Simulation summary

Within rev-vdW-DF2//r2SCAN+rVV10, the etch step (*O)3Si(OCH3) + HCl(g) → (*O)3SiCl + CH3OH(g) (HCl replacing OCH3) on α-cristobalite SiO2(101) with 4.9 × 10¹⁴ OCH3 cm⁻² (lateral cell size: 1.63 nm²) (remark: r2SCAN+rVV10 missed its lab check on barriers) is found to have an E(TS) − E(adsorbed reactants) of 1.26 eV, a transition-state energy relative to the separated reactants of 0.92 eV, an Ea,rev (from adsorbed products) of 0.99 eV and a maximum energy increase from any state to any later state along the reaction path, counting desorption of 1.26 eV.